First-principles data

formula	symmetry	system	functional	remark	result
Pd3Au4	Immm	-	MACE-MPA-0 (machine-learned potential)	-	lowest q = 0 optical phonon frequency ν_opt (minus sign if imaginary) 45.19 1/cm
HgZnSeTe	Cc	-	Stillinger-Weber (force field)	-	lowest q = 0 optical phonon frequency ν_opt (minus sign if imaginary) 62.90 1/cm
Al1 Hg7	No. 225	-	PET-OMat-S (machine-learned potential)	-	lowest q = 0 optical phonon frequency ν_opt (minus sign if imaginary) -39.92 1/cm
Hg1 Mg2 Se4 Zn1	No. 160	-	PBEsol	-	lowest q = 0 optical phonon frequency ν_opt (minus sign if imaginary) 22.95 1/cm
Mo2Sb3	R-3c	-	MACE-MPA-0 (machine-learned potential)	-	lowest q = 0 optical phonon frequency ν_opt (minus sign if imaginary) 61.62 1/cm
FePdNi	Cmcm	-	PET-OMat-S (machine-learned potential)	-	lowest q = 0 optical phonon frequency ν_opt (minus sign if imaginary) 144.9 1/cm
Cr3 Ta2 W6	No. 12	-	PBEsol	-	lowest q = 0 optical phonon frequency ν_opt (minus sign if imaginary) 57.55 1/cm
AuRhGeS4	Imma	-	MACE-MPA-0 (machine-learned potential)	-	lowest q = 0 optical phonon frequency ν_opt (minus sign if imaginary) 34.77 1/cm
Co3 Pt2	No. 164	-	PBEsol	-	lowest q = 0 optical phonon frequency ν_opt (minus sign if imaginary) 17.71 1/cm
B1 Pt6 Zr2	No. 225	-	vdW-DF3-opt1	-	lowest q = 0 optical phonon frequency ν_opt (minus sign if imaginary) 44.03 1/cm
Al2 Cr6 O1	No. 164	-	MACE-MPA-0 (machine-learned potential)	doubtful: it relaxed to a cell whose proportions differ from the given one's by over 8%	lowest q = 0 optical phonon frequency ν_opt (minus sign if imaginary) 78.84 1/cm
ordered Hf0.5Zr0.5O2	No. 88	under biaxial strain of +1% in the (001) plane, other dimensions fixed	PBEsol	-	lowest q = 0 optical phonon frequency ν_opt (minus sign if imaginary) 73.88 1/cm; average high-frequency dielectric constant 5.368; orientationally averaged refractive index in the long-wavelength limit 2.317; signed birefringence (n_ε − n_ω) -0.141
HfVS2Se2	P-3m1	-	r2SCAN+rVV10	-	lowest q = 0 optical phonon frequency ν_opt (minus sign if imaginary) 26.15 1/cm
Ba3 Cu2 Mg2 Sb4	No. 164	-	PBEsol	-	lowest q = 0 optical phonon frequency ν_opt (minus sign if imaginary) 39.65 1/cm
Sb2 Se6 Sn3	No. 162	-	PET-MAD-S 1.6 (machine-learned potential)	-	lowest q = 0 optical phonon frequency ν_opt (minus sign if imaginary) -60.11 1/cm
Bi1 I1 Zn2	No. 123	-	PET-OMat-S (machine-learned potential)	-	lowest q = 0 optical phonon frequency ν_opt (minus sign if imaginary) -41.88 1/cm